[RS-DDH] Tl2SnF2Cl4 (C2/m, #12), +2% equibiaxial strain in (001): computed band gap = 4.98 eV
[SOGGA] ordered Ta1.5Nb1.5W2Mo2 (Amm2, #38), Amm2 site ordering, fraction of unlike pairs = 50%: computed band gap = 0.00 eV
[LDA] Mn8Cr (I4/mmm): computed band gap = 0.00 eV
[r2SCAN+D3(BJ)] Hf6AlGaP (hafnium aluminum gallium phosphide) (P-6, #174): computed band gap = 0.00 eV
[DSH] CBr2Se4 (Pna21, #33), -1.5% uniaxial deformation along [010]: computed band gap = 2.94 eV
[HSE06] Pt6GaGe (platinum gallium germanide) (I-42m, #121), +1.6% equibiaxial strain in (001): computed band gap = 0.00 eV
[GLLB-SC] 6H-SiC (P63mc, #186), [11-20], [1-100] shear strain component = +1.8%: computed band gap = 3.16 eV [experimental value: unstrained SiC (6H, P63mc): band gap 3.03 eV (0 K, indirect)]
[HSE06] ordered Cs2GeCl2I0.5Br1.5 (Amm2, #38): computed band gap = 2.35 eV
[HSE06] ordered ZrSi0.5Ge0.5O4 (Pmma, #51): computed band gap = 3.15 eV
[DD-RSH-CAM] C22H12O4 (P-1, #2): computed band gap = 4.09 eV
[LDA] Ga6AlPSb6 (Imm2, #44), -3% equibiaxial strain in (001) (remark: doubtful: the gap is so narrow that the bands may be crossed or inverted): computed band gap = 0.11 eV
[HSE12] Sc2PSe (Pmmn, #59), (001) biaxial strain, ε_∥ = +1.5%, ε_⊥ = 0: computed band gap = 0.00 eV
[HSE06] Ba2AlNbO6 (barium aluminum niobium oxide) (Fm-3m, #225), +1% equibiaxial strain in (111): computed band gap = 4.53 eV
[HSE06] Pt2Ge2TeSe (P21), +2% uniaxial strain along [010], other dimensions held: computed band gap = 0.46 eV
[LC-ωPBE] AsTe2 (C2/m, #12), -3% uniaxial deformation along [100] (remark: doubtful: the k-points may have missed a band edge, or a crossing of bands): computed band gap = 5.54 eV
[AK13] Mg2Al2S2Se3 (P-3m1, #164): computed band gap = 2.73 eV
[HSE06] Al2Te3 (aluminum telluride) (I41md, #109): computed band gap = 2.31 eV [experimental value: Al2Te3 (phase not stated): band gap 2.5 eV]
[TPSSh] Bi2Sb4SeTe8 (Cm), +3.6% biaxial strain in the (001) plane, other dimensions held: computed band gap = 0.59 eV
[LDA] Mn-Co compound Mn4Co5 (I4/mmm, #139): computed band gap = 0.00 eV
[M08-SO] ordered Mg0.5Hg0.25Zn0.25Te (P3m1, #156): computed band gap = 2.82 eV
[PBEsol] Sr-Au-Sn compound Sr4Au3Sn (Pmm2, #25): computed band gap = 0.00 eV
[r2SCAN] ordered Cs0.5K0.5AuCl4 (C2, #5), [010], [001] shear strain component = +4.5%: computed band gap = 2.14 eV
[N12] In2MnZnF6 (Fm-3m), -1% uniaxial strain along [110]: computed band gap = 1.84 eV
[HSE06] MoZrN2 (P-6m2): computed band gap = 0.00 eV